Calculated properties

1. Cs<sub>6</sub>I<sub>5</sub> in C2/m: r2SCAN+rVV10 per-atom electron population of the occupied Cs(5p) states 6.0, band center ε_5p − E<sub>VBM</sub> of occupied Cs states -10.67 eV, per-atom electron population of the occupied I(5p) states 5.8, band center ε_5p − E<sub>VBM</sub> of occupied I states -4.13 eV
2. SrGa<sub>2</sub>B<sub>2</sub>O<sub>7</sub> in Cmcm, at a temperature of 300 K: DFT-r2SCAN heat-capacity-weighted anharmonic linewidth-to-frequency ratio in percent 2.5
3. Ag<sub>2</sub>FeGeS<sub>4</sub> in I-4: DFT-r2SCAN square root of the per-axis mean-square displacement (MSD) of Ag at 298 K 0.168 Å, square root of the per-axis mean-square displacement (MSD) of Fe at 298 K 0.112 Å, square root of the per-axis mean-square displacement (MSD) of Ge at 298 K 0.100 Å, square root of the per-axis mean-square displacement (MSD) of S at 298 K 0.116 Å
4. trirutile-type Bi<sub>2</sub>MgO<sub>6</sub>, Cl-on-O substitution (ClO), 4f (0.3, 0.3, 0), μ<sub>i</sub> fixed by equilibrium with the decomposition products: r2SCAN with HSE06 band edges (remark: further charges may be stable) formation energy E<sub>f</sub> of the defect with charge +1 for a Fermi level at the top of the valence band 1.15 eV
5. Cu<sub>2</sub>CdSiSe<sub>4</sub> in Pmn2<sub>1</sub>: GW (G0W0 from r2SCAN) computed VBM–CBM gap 1.61 eV
6. Ir<sub>2</sub>Pt in I4/mmm, 193Ir nuclear gamma resonance (NGR) spectrum: DFT-r2SCAN Ir quadrupole splitting -0.22 mm/s, electric field gradient V<sub>zz</sub> at Ir -1.40 ×10²¹ V/m², EFG asymmetry (Ir) 0.00
7. MnPd<sub>7</sub>Sb<sub>2</sub> in I4/mmm: r2SCAN with spin–orbit coupling magnetocrystalline anisotropy constant -0.14 MJ/m³, magnetocrystalline anisotropy (MCA) -0.15 meV per magnetic atom
8. Zn<sub>2</sub>Si<sub>2</sub>SbAs<sub>3</sub> in C2: DFT-r2SCAN Zn a-axis RMS displacement at 298 K 0.105 Å, rms vibrational amplitude of Zn in the b direction at 298 K 0.104 Å, Zn c-axis RMS displacement at 298 K 0.104 Å, Si a-axis RMS displacement at 298 K 0.084 Å, rms vibrational amplitude of Si in the b direction at 298 K 0.086 Å, Si c-axis RMS displacement at 298 K 0.086 Å
9. Rb<sub>3</sub>Cr<sub>2</sub>SnBr<sub>9</sub> in P-3m1: DFT-HSE06 computed VBM–CBM gap 0.79 eV
10. Y2P4O13 in C2221: DFT-r2SCAN Y a-axis RMS displacement at 298 K 0.074 Å, rms vibrational amplitude of Y in the b direction at 298 K 0.079 Å, Y c-axis RMS displacement at 298 K 0.073 Å, P a-axis RMS displacement at 298 K 0.079 Å, rms vibrational amplitude of P in the b direction at 298 K 0.081 Å, P c-axis RMS displacement at 298 K 0.071 Å
11. FeO3 in C2/m: r2SCAN+U+rVV10 band-gap shift per unit pressure -97.8 meV/GPa, computed change in band gap per unit volumetric strain 1.27 eV, computed volume deformation potential of the minimum direct band gap 0.51 eV, relative change in magnetic moment per unit volumetric strain, (dM/M)/(dV/V) 0.08, inverse volume compressibility 13.0 GPa
12. Mn<sub>2</sub>Pd<sub>5</sub>Au in Pbam: DFT-r2SCAN magnitude of C<sub>Q</sub>(Au) 108 MHz, highest ν<sub>NQR</sub>(Au) 54.6 MHz
13. Ba2CoSbO6 in C2/m: r2SCAN+U separation of the two highest valence bands in the VBM spin channel 0.00 eV
14. CrRhO<sub>4</sub> in I4<sub>1</sub>md: DFT-r2SCAN magnon band width 227 meV
15. Ni(111)/SiO<sub>2</sub>(111) (α-cristobalite type) stack: r2SCAN+rVV10 equilibrium interfacial distance d<sub>0</sub> 2.48 Å
16. C13H8AuN3S2 in C2, 197Au Mössbauer spectrum: r2SCAN+rVV10 Au quadrupole splitting 2.59 mm/s, electric field gradient V<sub>zz</sub> at Au 22.9 ×10²¹ V/m², EFG asymmetry (Au) 0.65
17. Fr2AlF6 in Fm-3m: DFT-r2SCAN mean atoms-in-molecules (AIM) charge on Fr 0.96 e, mean atoms-in-molecules (AIM) charge on Al 2.63 e, mean atoms-in-molecules (AIM) charge on F -0.76 e
18. BaPd<sub>2</sub>S<sub>4</sub> in P2<sub>1</sub>/m: HSE06 with spin–orbit coupling thermopower S (undoped, best-conducting direction, 900 K) -541 μV/K, undoped Seebeck coefficient along the second-best conducting direction at 900 K -476 μV/K, thermoelectric power of the undoped crystal along its least conducting principal axis at 900 K -351 μV/K
19. Sc<sub>4</sub>RhAgAu<sub>2</sub> in R-3m, 197Au nuclear gamma resonance (NGR) spectrum: DFT-r2SCAN Au quadrupole splitting 0.02 mm/s
20. Y<sub>5</sub>Cu<sub>2</sub>Zn in I4/mcm: DFT-r2SCAN electric field gradient V<sub>zz</sub> at Cu -3.33 ×10²¹ V/m², EFG asymmetry (Cu) 0.88, magnitude of C<sub>Q</sub>(Cu) 17.7 MHz, highest ν<sub>NQR</sub>(Cu) 9.94 MHz, electric field gradient V<sub>zz</sub> at Zn 0.91 ×10²¹ V/m², EFG asymmetry (Zn) 0.00
21. alpha-Ge, Ti in an interstitial position (Ti<sub>i</sub>), growth conditions giving the lowest defect formation energy: r2SCAN with HSE06 band edges formation energy with the Fermi level at midgap 3.18 eV
22. MgGaVO4 in P4122: r2SCAN with spin–orbit coupling magnetocrystalline anisotropy constant -0.24 MJ/m³, magnetocrystalline anisotropy (MCA) -0.11 meV per magnetic atom
23. Sr<sub>3</sub>Fe<sub>2</sub>TeO<sub>9</sub> in P-3c1: r2SCAN with spin–orbit coupling orbital magnetic moment of iron with spins along c 0.017 μB, iron orbital moment m<sub>orb</sub> for S ∥ a 0.017 μB
24. Ca2H3Br in P-3m1, at 300 K: DFT-r2SCAN Λ<sub>median</sub> of heat-carrying phonons 5.7 nm, median lifetime of the phonons responsible for heat conduction 2.7 ps